Computed values

| Formula | Symmetry | Theory | Result |
|---|---|---|---|
| Y₃Co₂Al₇ | R-3m | r2SCAN | average QTAIM atomic volume of Y 16.7 Å^3; average QTAIM atomic volume of Co 25.6 Å^3; average QTAIM atomic volume of Al 16.5 Å^3 |
| Y₇Sc | Fm-3m | r2SCAN | average QTAIM atomic volume of Y 31.4 Å^3; average QTAIM atomic volume of Sc 36.9 Å^3 |
| GdFeCoSi₂ | I-4m2 | r2SCAN | average QTAIM atomic volume of Gd 16.1 Å^3; average QTAIM atomic volume of Fe 13.6 Å^3; average QTAIM atomic volume of Co 13.8 Å^3; average QTAIM atomic volume of Si 15.6 Å^3 |
| Mg₄Pt₂Ga₃ | C2/m | r2SCAN | average QTAIM atomic volume of Mg 6.4 Å^3; average QTAIM atomic volume of Pt 32.0 Å^3; average QTAIM atomic volume of Ga 23.4 Å^3 |
| RbKMoSe₄ | P2₁/m | r2SCAN+rVV10 | average QTAIM atomic volume of Rb 28.4 Å^3; average QTAIM atomic volume of K 21.3 Å^3; average QTAIM atomic volume of Mo 16.3 Å^3; average QTAIM atomic volume of Se 38.7 Å^3 |
| BaMgAu₄Sn₂ | R-3m | r2SCAN | average QTAIM atomic volume of Ba 27.4 Å^3; average QTAIM atomic volume of Mg 5.7 Å^3; average QTAIM atomic volume of Au 27.3 Å^3; average QTAIM atomic volume of Sn 23.1 Å^3 |
| SrMg₂ZnF₈ | Cmmm | r2SCAN | average QTAIM atomic volume of Sr 16.1 Å^3; average QTAIM atomic volume of Mg 4.8 Å^3; average QTAIM atomic volume of Zn 8.7 Å^3; average QTAIM atomic volume of F 15.1 Å^3 |
| Ba3PbCl8 | I4/mmm | r2SCAN+rVV10 | average QTAIM atomic volume of Ba 26.3 Å^3; average QTAIM atomic volume of Pb 24.1 Å^3; average QTAIM atomic volume of Cl 32.1 Å^3 |
| Mg3Pd2PtGa3 | P-62m | r2SCAN | average QTAIM atomic volume of Mg 6.2 Å^3; average QTAIM atomic volume of Pd 28.4 Å^3; average QTAIM atomic volume of Pt 26.7 Å^3; average QTAIM atomic volume of Ga 16.8 Å^3 |
| Sr(BF4)3 | P63/m | r2SCAN | average QTAIM atomic volume of Sr 16.1 Å^3; average QTAIM atomic volume of B 1.0 Å^3; average QTAIM atomic volume of F 15.4 Å^3 |
| AcAgMgTe₃ | P2₁/m | r2SCAN+rVV10 | average QTAIM atomic volume of Ag 20.3 Å^3; average QTAIM atomic volume of Mg 6.9 Å^3; average QTAIM atomic volume of Ac 26.7 Å^3; average QTAIM atomic volume of Te 42.1 Å^3 |
| weberite Na₂CuFeF₇ | C2/c | r2SCAN+U | average QTAIM atomic volume of Na 8.9 Å^3; average QTAIM atomic volume of Cu 8.7 Å^3; average QTAIM atomic volume of Fe 7.3 Å^3; average QTAIM atomic volume of F 14.9 Å^3 |
| PrMgSn | Pnma | r2SCAN | average QTAIM atomic volume of Pr 25.6 Å^3; average QTAIM atomic volume of Mg 8.8 Å^3; average QTAIM atomic volume of Sn 48.0 Å^3 |
| Ag₃Ti₃S₈ | R-3m | r2SCAN | average QTAIM atomic volume of Ag 19.9 Å^3; average QTAIM atomic volume of Ti 9.0 Å^3; average QTAIM atomic volume of S 24.3 Å^3 |
| Y₂In₂AlSn₃ | Pmmm | r2SCAN | average QTAIM atomic volume of Y 16.9 Å^3; average QTAIM atomic volume of In 25.9 Å^3; average QTAIM atomic volume of Al 22.4 Å^3; average QTAIM atomic volume of Sn 29.1 Å^3 |
| Cs₂KRhF₆ | Fm-3m | r2SCAN | average QTAIM atomic volume of Cs 33.7 Å^3; average QTAIM atomic volume of K 17.6 Å^3; average QTAIM atomic volume of Rh 11.7 Å^3; average QTAIM atomic volume of F 14.9 Å^3 |
| Au₄SnP₁₀ | R3m | r2SCAN | average QTAIM atomic volume of Au 23.5 Å^3; average QTAIM atomic volume of Sn 20.0 Å^3; average QTAIM atomic volume of P 18.0 Å^3 |
| Sr₁₀Al₂ClF₂₅ | Fd-3m | r2SCAN | average QTAIM atomic volume of Sr 16.2 Å^3; average QTAIM atomic volume of Al 2.9 Å^3; average QTAIM atomic volume of Cl 31.2 Å^3; average QTAIM atomic volume of F 13.9 Å^3 |
| Ti₂InN MAX phase | - | r2SCAN | average QTAIM atomic volume of Ti 10.3 Å^3; average QTAIM atomic volume of In 24.6 Å^3; average QTAIM atomic volume of N 11.9 Å^3 |
| Sn | I4/m | r2SCAN | average QTAIM atomic volume of Sn 28.0 Å^3 |
| Tb₇RhBr₁₂ | R-3 | r2SCAN+rVV10 | average QTAIM atomic volume of Tb 18.0 Å^3; average QTAIM atomic volume of Rh 34.5 Å^3; average QTAIM atomic volume of Br 37.7 Å^3 |
| SrIrTeO6 | P312 | r2SCAN | average QTAIM atomic volume of Sr 17.8 Å^3; average QTAIM atomic volume of Ir 12.6 Å^3; average QTAIM atomic volume of Te 9.1 Å^3; average QTAIM atomic volume of O 14.8 Å^3 |
| BaIrGe₂ | Cmcm | r2SCAN | average QTAIM atomic volume of Ba 25.0 Å^3; average QTAIM atomic volume of Ir 24.4 Å^3; average QTAIM atomic volume of Ge 21.0 Å^3 |
| HfRuAl₅ | P4/mmm | r2SCAN | average QTAIM atomic volume of Hf 16.4 Å^3; average QTAIM atomic volume of Ru 36.4 Å^3; average QTAIM atomic volume of Al 12.8 Å^3 |
| CaRhSi₃ | I4mm | r2SCAN | average QTAIM atomic volume of Ca 13.0 Å^3; average QTAIM atomic volume of Rh 22.7 Å^3; average QTAIM atomic volume of Si 16.7 Å^3 |
| Sn₃Sb₄ | P-43m | r2SCAN+rVV10 | average QTAIM atomic volume of Sn 31.0 Å^3; average QTAIM atomic volume of Sb 36.7 Å^3 |
| CaNiAs | P-6m2 | r2SCAN | average QTAIM atomic volume of Ca 13.7 Å^3; average QTAIM atomic volume of Ni 18.1 Å^3; average QTAIM atomic volume of As 26.1 Å^3 |
| Sc₂CuIn₈ | P4/mmm | r2SCAN | average QTAIM atomic volume of Sc 13.3 Å^3; average QTAIM atomic volume of Cu 15.7 Å^3; average QTAIM atomic volume of In 25.3 Å^3 |
| HfTaCu | P4/nmm | r2SCAN | average QTAIM atomic volume of Hf 15.4 Å^3; average QTAIM atomic volume of Ta 19.9 Å^3; average QTAIM atomic volume of Cu 16.1 Å^3 |
| Ag4SF2 | P21/m | r2SCAN | average QTAIM atomic volume of Ag 18.9 Å^3; average QTAIM atomic volume of S 21.0 Å^3; average QTAIM atomic volume of F 12.6 Å^3 |
| ScMgPdZn | F-43m | r2SCAN | average QTAIM atomic volume of Sc 11.3 Å^3; average QTAIM atomic volume of Mg 6.0 Å^3; average QTAIM atomic volume of Pd 28.7 Å^3; average QTAIM atomic volume of Zn 22.8 Å^3 |
| La₃Pt₈Ge | R3m | r2SCAN | average QTAIM atomic volume of La 19.7 Å^3; average QTAIM atomic volume of Pt 20.2 Å^3; average QTAIM atomic volume of Ge 18.7 Å^3 |